Within DFT-HSE06, phosphorus at an interstitial site in Al8SbAs7 [F-43m, no. 216] (atomically ordered alloy) (remark: a lower state may be missing; the guest may have taken a host atom's site; a charge may not be stable; a further charge may be stable; this method missed its lab check) is found to have a highest stable charge of 3 e.
Within a collision-limit estimate on CCSD(T)//PBE0-D3(BJ), the gas-phase reaction Pd(OAc)2 → Pd(OAc) + OAc (remark: not checked against measurements; the program warned about an electronic state) is found to have a log10 of an upper bound on the high-pressure rate constant in s⁻¹ (200 °C) of -18.9, a log10 of an upper bound on the high-pressure rate constant in s⁻¹ (300 °C) of -12.0 and a log10 of an upper bound on the high-pressure rate constant in s⁻¹ (400 °C) of -7.1.
Interstitial Cl in NbN [P-6m2] (Cl takes a site of N and pushes that atom out, under 1 bar of Cl2, if no compound forms) was studied in PBEsol on rescaled r2SCAN geometries (remark: not checked against measurements; the small cell strains the interstitial, raising its energy), where its log10 of the solubility in Cl atoms per host atom (100 °C) equals -110.6, its log10 of the solubility in Cl atoms per host atom (400 °C) equals -63.4 and its log10 of the solubility in Cl atoms per host atom (800 °C) equals -41.4.
Within transition-state theory on rev-vdW-DF2//r2SCAN+rVV10, the etch step CH2F2(g) → CH2F (on 1 S) + F (on 1 Zn) (CH2F2 breaking its C-F bond) on bare zinc-blende ZnS(110) (1.22 nm² cell) (remark: not checked against measurements) is found to have a log10 of the rate of crossing the barrier in s⁻¹ (from the gas at 1 Torr, per free site, 25 °C) of -14.7, a log10 of the rate of crossing the barrier in s⁻¹ (from the gas at 1 Torr, per free site, 250 °C) of -7.6, a log10 of the rate of crossing the barrier in s⁻¹ (from the gas at 1 Torr, per free site, 600 °C) of -3.7, a log10 of the rate constant of crossing the barrier in s⁻¹ (from the adsorbed state, 25 °C) of -8.5, a log10 of the rate constant of crossing the barrier in s⁻¹ (from the adsorbed state, 250 °C) of 0.3 and a log10 of the rate constant of crossing the barrier in s⁻¹ (from the adsorbed state, 600 °C) of 4.9.
SiH2Cl2 adsorbed on the amorphous Ta2O5 surface carrying 4.7 OH per square nanometre (associative (non-dissociative) adsorption at 0.79 nm⁻²) was studied in HSE06-D3//r2SCAN+rVV10 (remark: not checked against measurements; one small patch, and a learned potential made the glass; the surface is metastable, as it has a lower form; at best metastable, as a reacted form is lower in r2SCAN+rVV10), where its adsorption energy (negative if bound) equals -1.13 eV.
an isolated Cl adatom on Ir(110) was studied in DFT-PBEsol (remark: the same calculation in r2SCAN+rVV10 missed its lab check on barriers; a lower route may have been missed), where its hopping diffusion barrier in the easiest direction equals 0.383 eV.
the transition state of the gas-phase reaction Hf(CH3CH(CH3)O)4 + SiH3NHSiH3 → Hf(CH3CH(CH3)O)3(N(SiH3)2) + CH3CH(CH3)OH (singlet path; second reactant: a molecular model of an imide bridge; surface modeled: silicon nitride) was studied in ωB97X-D3(BJ), where its H-O distance (forming bond) equals 1.15 Å and its H-O Mayer bond order (forming bond) equals 0.55.
A C atom (bonded to 3 H and C; one of 2 alike) of intact adsorbed acetone on bare m-HfO2(-111) surface (0.76 nm⁻² coverage) was studied in r2SCAN ΔSCF on r2SCAN+rVV10 geometries (remark: not checked against measurements; a bond of the surface opens), where its core-level C 1s binding-energy shift (relative to C bonded to 3 H and C in gaseous acetone) equals -1.60 eV, its initial-state part of the C 1s shift (relative to C bonded to 3 H and C in gaseous acetone) equals -0.32 eV and its final-state (screening) part of the C 1s shift (relative to C bonded to 3 H and C in gaseous acetone) equals -1.28 eV.
a single P adatom on Re(0001) was studied in transition-state theory on r2SCAN+rVV10 (remark: this method missed its lab check on barriers), where its rate per path of hopping in the easiest direction (25 °C) equals 1.4e+09 s⁻¹, its rate per path of hopping in the easiest direction (100 °C) equals 7e+09 s⁻¹, its rate per path of hopping in the easiest direction (250 °C) equals 4.4e+10 s⁻¹ and its rate per path of hopping in the easiest direction (400 °C) equals 1.2e+11 s⁻¹.
Within DFT-r2SCAN, Ar located at the Σ7 (321)[-111] symmetrical tilt grain boundary in body-centred cubic Mo (substituted for the most compressed Mo atom, one solute atom per 0.93 nm² of grain boundary) (remark: this method missed its lab check) is found to have a segregation energy from a substitutional site in bulk Mo (negative if bound) of -1.54 eV.
the aqueous conversion of [Hg(NH2OH)2(H2O)3]²⁺ (distorted square pyramidal, singlet, ligand bound by 2 amine N, protonated at O on N ×2) to [Hg(NH2OH)2(H2O)2]²⁺ (seesaw, singlet, ligand bound by 2 amine N, protonated at O on N ×2) (balanced by liquid water; ligand, in any protonation state: hydroxylamine) was studied in PBE0-D3(BJ)/SMD//B3LYP-D4 with no outer waters (remark: not checked against measurements), where its standard Gibbs energy change at 25 °C equals 3.6 kJ/mol.
An O atom (bonded to 2 Ga and 1 Zn; 3.12 Å from the defect) at an O vacancy holding two H (charge 0; as two H on metals; the missing O was bonded to 1 In, 2 Ga and 1 Zn; nearest metals Ga at 2.0 Å, Ga at 2.2 Å, In at 2.3 Å, Zn at 2.8 Å and Ga at 3.4 Å) in amorphous indium gallium zinc oxide with an atomic ratio of In:Ga:Zn = 2:3:1 was studied in LAK on r2SCAN geometries (remark: such values missed their lab check; a learned potential made the glass), where its quadrupole coupling C_Q of ¹⁷O equals 5.27 MHz.